Simulation summary

[r2SCAN+rVV10//rev-vdW-DF2] Al(C₂H₅)₃Cl_ads → Al(C₂H₅)₃_ads + Cl_ads on aluminum-terminated theta-phase CuAl₂(001) (remark: this method puts whole depositions too far uphill): ΔE of reaction with adsorbates at infinite separation = -0.10 eV
[optB88-vdW//rev-vdW-DF2] CH₃C(CH)O* + O* -> CH₃C(C)O* + OH* on Rh (111) (remark: not checked against measurements): ΔE of reaction with adsorbates at infinite separation = 0.36 eV
[HSE06-D3(BJ)//r2SCAN+rVV10] amorphous Al2O3 with 7.2 OH per nm², reaction MoCl5 → MoCl4* + Cl* at a full inhibitor layer of butyl(dimethylamino)dimethylsilane (bound by SiMe2(nBu)(NMe2) + H* → SiC6H15* + C2H7N; 2.7 per nm²), less one molecule per cell,, 1.11 nm² cell (remark: not checked against measurements; one patch of a glass that a learned potential made; the reference layer relaxed to a lower form; the slab has a lower form): reaction energy before product desorption, relative to the separated reactants = -0.90 eV
[r2SCAN+rVV10] amorphous HfO₂ with 6.7 OH/nm², reaction O-H* + HfCp(NMe2)3 → O-Hf(C5H5)(NMe2)2* + HNMe2 (HfCp(NMe2)3 = (cyclopentadienyl)tris(dimethylamido)hafnium) at a full inhibitor layer of ethanol (bound by EtOH + OH* → C2H5O* + H2O; 5.9 per nm²), 1.19 nm² supercell (remark: not checked against measurements; a surface atom is drawn up, over an unknown barrier; one patch of a glass that a learned potential made): reaction energy before product desorption, relative to the separated reactants = 1.05 eV, E(separated products) − E(separated reactants) = 0.67 eV